DFT results

## NbN/Al0.67Sc0.33N/NbN stack in short circuit ((0001)-oriented wurtzite film, N-terminated (111) electrodes), t = 8 cation layers, cation-ordered alloy (minority species in zigzag chains), NbN (B1) strained to lattice-match the film, abrupt monodomain model, P directed away from this interface
r2SCAN+rVV10 results
remark: not checked against measurements; the electrode is strained by up to 5.0%; an electrode reconstructed
areal density of contacts from the film's N to the electrode's Nb: 7.2 per nm²
shortest length of contacts from the film's N to the electrode's Nb: 1.97 Å
mean length of contacts from the film's N to the electrode's Nb: 1.97 Å
areal density of contacts from the film's Sc to the electrode's N: 3.6 per nm²
shortest length of contacts from the film's Sc to the electrode's N: 2.52 Å
mean length of contacts from the film's Sc to the electrode's N: 2.52 Å